According to DFT (r2SCAN), BeAl2Ta2O9 (Cc) has a crystal density of 6.82 g/cc, an energy relative to competing phases of 62 meV per atom and a cohesive energy of the solid of 6.86 eV atom⁻¹.
According to Boltzmann equation in r²SCAN+rVV10, IrAsTe (P2_13) (temperature: 300) has an average κ_lat (r2SCAN+vdW, 300 K) of 21.9 W/mK, a smallest eigenvalue of the κL tensor at room temperature (r2SCAN-BTE) of 21.89 W/mK, a ratio of maximum to minimum directional lattice thermal conductivity at room temperature from the Boltzmann transport equation with the r2SCAN functional of 1.00, a r2SCAN BTE mode-averaged phonon linewidth normalized by frequency at room temperature of 0.19 % and a coherence fraction κC/(κP + κC) at room temperature from r2SCAN BTE calculations of 0.44 %.
According to DFT (r2SCAN), MgIr2O6 (P321) has a magnetic moment of 0.00 μ_B/atom.
At the hybrid DFT (HSE06) level, potassium hydride (KH) (P6_3/mmc) shows a computed direct gap Eg^dir of 4.41 eV.
At the DFT (r2SCAN) level, the (101) surface of HfNb4Mo (Pmma) shows a surface energy σ of 2.35 J/m^2.
According to r²SCAN+U, In2Mo2O7 (I-4) has a shear modulus of 61 GPa and a Young's modulus of 160 GPa.
At the r²SCAN, from the Fermi surface level, MnFeNi6 (Fm-3m) shows a mean plasma energy ħω_p of 5.98 eV.
According to DFT (r2SCAN), BiCuOTe (P4/nmm) has a heat of formation of -0.60 eV atom⁻¹.
At the r²SCAN+U level, Ag2NiTeO5 (P-1) shows a heat of formation of -0.81 eV atom⁻¹.
At the hybrid DFT (HSE06) level, SrCaMg4BiSb3 (P3m1) shows a computed direct gap Eg^dir of 1.85 eV.
According to r²SCAN+rVV10, Zn3TeS2 (Cmc21) has a shear modulus of 31 GPa and a Young's modulus of 81 GPa.
At the r²SCAN+rVV10 level, CrTeSe (P3m1) shows a heat of formation of -0.52 eV atom⁻¹.
According to rev-vdW-DF2, Sb7Te13 (P-3m1) has a heat of formation of -0.05 eV atom⁻¹.
According to r²SCAN+D4, Si2OS3 (C2) has a crystal density of 2.31 g/cc and an energy relative to competing phases of 84 meV per atom.
At the r²SCAN+rVV10 level, a (311) slab of ZnRh2Se4 (Fd-3m) (remark: may be polar) shows a surface energy σ of 1.05 J/m^2.
According to DFT (r2SCAN), Ga4Sb3As (I-42m) has a crystal density of 5.49 g/cc, an energy relative to competing phases of 15 meV per atom and a cohesive energy of the solid of 3.01 eV atom⁻¹.